Computed values

4H-SiC(0001) slab with every top-layer silicon atom terminated by one OH group, reaction O-H* + MoCl5 → O-MoCl4* + HCl, surface cell area 0.98 nm² | rev-vdW-DF2//r2SCAN+rVV10 (remark: not checked against measurements; on the hexagonally stacked one of this polytype's two terraces) | E(adsorbed products) − E(separated reactants): -0.31 eV | reaction energy from the separated reactants to the separated products: -0.02 eV | E_des of the gaseous product: 0.29 eV
monoclinic As2Se3 (space group P21/c), Si on Se's site, on the 4e site with 2 As neighbours at a mean 2.43 Å | r2SCAN+rVV10 | net atomic charge of Si from Bader analysis, defect charge state +2: 1.40 e | net atomic charge of Si from Bader analysis, defect charge state +1: 1.41 e | net atomic charge of Si from Bader analysis, defect charge state 0: 0.62 e | net atomic charge of Si from Bader analysis, defect charge state -1: 0.73 e | net atomic charge of Si from Bader analysis, defect charge state -2: 0.62 e
TaN (space group P-6m2), free-standing 1.88 nm thick (0001) film, 13 atomic layers, both faces Ta-terminated, 300 K, current along [1-100] | DFT (r2SCAN) (remark: not checked against measurements; magnetic here, unlike the bulk, perhaps spuriously; functionals differ widely on its moments; another spin state competes) | width-normalized ballistic conductance at ΔEF = -0.2 eV: 9.96 G₀/nm | width-normalized ballistic conductance at ΔEF = -0.1 eV: 8.05 G₀/nm | width-normalized ballistic conductance at ΔEF = +0.1 eV: 5.77 G₀/nm | width-normalized ballistic conductance at ΔEF = +0.2 eV: 5.27 G₀/nm
an isolated pair of neutral P and Zr atoms, lowest electronic state found, classical scattering by the repulsive part of the potential, by centre-of-mass energy | scalar-relativistic MP2 (remark: not checked against measurements) | momentum-transfer cross section at 100 eV: 3.89 Å² | momentum-transfer cross section at 300 eV: 2.33 Å² | momentum-transfer cross section at 1000 eV: 1.12 Å² | momentum-transfer cross section at 3000 eV: 0.535 Å²